DFT results

At the PBE level, Zr2Fe12P7 [P-6, No. 174] shows a net spin moment of 0.05 μB per atom.